{"formula": "AlN", "case": "point defect N_i, net spin moment: 0 μB for charge +3, 1 μB for charge +2", "xc": "DFT-r2SCAN", "remark": "one charge would lose its carrier to a band; such energies were too low in their lab check", "vertical emission energy for radiative capture of an electron by the defect in charge state +3 [eV]": 3.87, "E_opt (vertical), hole photoionization to the valence band from charge +3 [eV]": 1.03}
{"formula": "α-Al2O3", "case": "point defect Ni_Al, net spin moment: 1 μB for charge 0, 2 μB for charge -1", "xc": "DFT-HSE06", "remark": "such energies were too low in their lab check", "vertical emission energy for radiative capture of an electron by the defect in charge state 0 [eV]": 4.56, "vertical photoionisation energy for electron release from charge state -1 [eV]": 7.17, "vertical photoluminescence energy for hole capture at charge -1 [eV]": 0.95, "E_opt (vertical), hole photoionization to the valence band from charge 0 [eV]": 3.56}
{"formula": "hexagonal La2O3", "sg": "P-3m1", "case": "point defect Cu_La, net spin moment: 0 μB for charge 0, 1 μB for charge -1", "xc": "DFT-HSE06", "remark": "it has rearranged away from the named sites; such energies were too low in their lab check", "vertical emission energy for radiative capture of an electron by the defect in charge state 0 [eV]": 2.45, "vertical photoionisation energy for electron release from charge state -1 [eV]": 4.94}
{"formula": "monoclinic HfO2", "sg": "P21/c", "case": "Ca on Hf's site next to interstitial F, net spin 1 μB at charge -2 and 0 μB at charge -3, in a metastable form at charge -2", "xc": "HISS", "remark": "one charge is never the lowest (negative U); the host also self-traps holes; such values missed their lab check", "vertical photoluminescence energy for hole capture at charge -3 [eV]": 0.73, "E_opt (vertical), hole photoionization to the valence band from charge -2 [eV]": 4.21}
{"formula": "monoclinic Ga2O3", "case": "point defect P_O, 3-fold Ga-coordinated O site, mean distance 1.87 Å, total magnetic moment 1 μB for q = +2 and 0 μB for q = +1, metastable configuration for q = +2", "xc": "DFT-r2SCAN", "remark": "one charge is never the lowest (negative U); such energies were too low in their lab check", "vertical emission energy for radiative capture of an electron by the defect in charge state +2 [eV]": 1.66}
{"formula": "diamond cubic Si", "sg": "Fd-3m", "case": "Au on Si's site next to interstitial O, net spin 0 μB at charge +1 and 1 μB at charge 0", "xc": "HISS", "remark": "such values missed their lab check", "vertical emission energy for radiative capture of an electron by the defect in charge state +1 [eV]": 0.94, "vertical photoionisation energy for electron release from charge state 0 [eV]": 1.18, "vertical photoluminescence energy for hole capture at charge 0 [eV]": 0.25, "E_opt (vertical), hole photoionization to the valence band from charge +1 [eV]": 0.48}
{"formula": "m-ZrO2", "case": "point defect Be_Zr, net spin moment: 1 μB for charge -1, 0 μB for charge -2", "xc": "DFT-r2SCAN", "remark": "it has rearranged away from the named sites; one charge is never the lowest (negative U); such energies were too low in their lab check", "vertical emission energy for radiative capture of an electron by the defect in charge state -1 [eV]": 2.62}
{"formula": "HfZrO4", "sg": "Pc", "case": "Mg on Hf's site next to interstitial H, net spin 1 μB at charge -2 and 0 μB at charge -3", "xc": "DFT-HSE06", "remark": "one charge is never the lowest (negative U); the pair isn't bound at some charges; the host also self-traps holes; such energies were too low in their lab check", "vertical photoluminescence energy for hole capture at charge -3 [eV]": 0.94}
{"formula": "β-Si3N4", "sg": "P63/m", "case": "(C_Si–Ti_Si) defect complex, M_tot = 1 μ_B at q = +1, M_tot = 0 μ_B at q = 0, metastable state at q = 0", "xc": "DFT-HSE06", "remark": "such energies were too low in their lab check", "vertical emission energy for radiative capture of an electron by the defect in charge state +1 [eV]": 3.69, "vertical photoionisation energy for electron release from charge state 0 [eV]": 5.51, "vertical photoluminescence energy for hole capture at charge 0 [eV]": 0.26, "E_opt (vertical), hole photoionization to the valence band from charge +1 [eV]": 2.08}
{"formula": "4H-SiC", "sg": "P63mc", "case": "(F_C–V_C) defect complex, on two quasi-cubic C lattice sites, total spin moment 1 μB in the 0 charge state and 0 μB in the -1 charge state", "xc": "DD-r2SCAN", "remark": "such values missed their lab check", "vertical emission energy for radiative capture of an electron by the defect in charge state 0 [eV]": 0.46, "vertical photoionisation energy for electron release from charge state -1 [eV]": 1.80, "vertical photoluminescence energy for hole capture at charge -1 [eV]": 1.70, "E_opt (vertical), hole photoionization to the valence band from charge 0 [eV]": 3.04}
{"formula": "ZnSe", "case": "point defect Ti_Zn, net spin moment: 1 μB for charge +1, 2 μB for charge 0", "xc": "DD-r2SCAN", "remark": "such values missed their lab check", "vertical emission energy for radiative capture of an electron by the defect in charge state +1 [eV]": 1.03, "vertical photoionisation energy for electron release from charge state 0 [eV]": 1.69, "vertical photoluminescence energy for hole capture at charge 0 [eV]": 1.12, "E_opt (vertical), hole photoionization to the valence band from charge +1 [eV]": 1.77}
{"formula": "tetragonal SrTiO3", "case": "point defect Cr_Ti, net spin moment: 1 μB for charge +1, 2 μB for charge 0", "xc": "HISS", "remark": "depends on the cell's size; may include a distortion of the host itself; such values missed their lab check", "vertical emission energy for radiative capture of an electron by the defect in charge state +1 [eV]": 1.80, "E_opt (vertical), hole photoionization to the valence band from charge +1 [eV]": 2.26}